Simulation summary

MnSi3P5 (P1) / r²SCAN / net magnetization 0.00 μB/atom
Sr2Bi2ZnTi3O12 (P42cm) / r²SCAN / atomic volume 13.3 Å^3/atom
aluminium niobate (I41md) / DD-RSH-CAM with spin-orbit coupling / calculated DD-RSH-CAM direct–fundamental gap difference E_g,dir − E_g 0.00 eV
GeTeCl2 (P21/m) / r2SCAN+rVV10 / enthalpy of formation -0.65 eV atom⁻¹